Simulation summary

compound  symmetry  case  method  remark  result
α-Al₂O₃  R3̄c, #167  Zn at the Al position, charge 0, spin 1/2, about C1 symmetry  r²SCAN on HSE06 geometries  -  total spin population on the Al atoms -0.01 electrons; total spin population on the O atoms 0.87 electrons; total spin population on the Zn atoms 0.14 electrons
Li atom dissolved interstitially in amorphous ZnSnO₃  -  charge +1, mean over cells  DD-PBE0 on r²SCAN geometries  not checked against measurements; a learned potential made the glass  barrier for 10 Å migration out of its deepest site 1.58 eV
clean NiSi(010) surface (indexed in Pnma with b as the shortest axis)  -  surface Si atom (bonded to 4 Ni and Si, and to O of the adsorbate; level with the adsorbate-free surface's top heavy atom) beside intact adsorbed W(CO)6, coverage 0.89 per nm²  r²SCAN ΔSCF on r²SCAN+rVV10 geometries  its lab check passed, but had no case like this; the thin slab distorts; the surface is metastable, as it has a lower form; a bond of the surface opens  Si 2p3/2 XPS peak position on a Fermi-referenced binding-energy scale calibrated with one measured line 99.92 eV; ΔBE(Si 2p3/2) vs. the substrate peak 0.35 eV; initial-state contribution to the Si 2p3/2 core-level shift relative to the substrate peak 0.26 eV; relaxation contribution to the Si 2p3/2 chemical shift with respect to the substrate peak 0.09 eV
the reaction MoOCl4* + Si* → MoOCl3* + SiCl* on Si-terminated Mo5Si3(110)  -  -  harmonic transition-state theory on optB88-vdW//rev-vdW-DF2  the same calculation in rev-vdW-DF2 missed its lab check on barriers; a bond is so stretched that an adsorbate may be little more than its pieces  log10 of the reverse rate constant in s⁻¹ at 300 °C, per site at unit coverages -4.9
gaseous (cyclopentadienyl)tris(dimethylamido)titanium (TiCp(NMe2)3)  -  C atom (bonded to H, 2 C and Ti; one of 5 alike), isolated molecule  RPBE ΔSCF on r²SCAN+rVV10 geometries  -  C 1s core ionization energy (vacuum-level reference, calibrated using one measured peak) 289.63 eV; XPS chemical shift of C 1s vs. C bonded to 4 H in CH₄(g) -1.21 eV
ZnGaInO₄  P2/m, #10  complex formed by the O self-interstitial and W at the In position, with its cations ordered, in its lowest form at each charge  HSE06  not checked against measurements  relaxation volume in charge state +1 with the Fermi level at the valence band maximum 9.7 Å^3; defect relaxation volume in charge state +1 at EF = E_CBM 13.4 Å^3; strain derivative of the defect formation energy, dE_f/dε, for biaxial tension in the (001) plane, q = +1, EF at the VBM 59 meV/%; strain derivative of the defect formation energy under uniaxial tension along [100], charge state +1, Fermi level at the VBM -56 meV/%
surface reaction SiBrCH₃(a) → SiCH₃(a) + Br(a) on the Si termination of hexagonal MoSi₂(101̄1)  -  -  harmonic transition-state theory on RPBE//rev-vdW-DF2  the surface itself rearranges; no saddle, as the path falls straight to the products  log10 k_fwd (s⁻¹) at 200 °C 9.3; log10 k_fwd (s⁻¹) at 300 °C 9.8; log10 k_fwd (s⁻¹) at 400 °C 10.1; log10 of the reverse rate constant in s⁻¹ at 300 °C, per site at unit coverages 5.6
K–Te pair (neutral atoms, isolated)  -  lowest electronic state found, relative to the separate atoms  scalar-relativistic ωB97M-V  not checked against measurements  E_int at R = 0.6 Å 1018.5 eV; E_int at R = 0.7 Å 608.0 eV; E_int at R = 0.8 Å 385.9 eV; E_int at R = 0.9 Å 257.4 eV; E_int at R = 1 Å 176.5 eV; E_int at R = 1.1 Å 122.4 eV